First-principles data

## TiPN3 in Pm, #6
r²SCAN+rVV10 results
formation energy per atom: -1.01 eV atom⁻¹

## NiCo2O6 in C2/m, #12
r²SCAN+U results
formation energy per atom: -0.78 eV atom⁻¹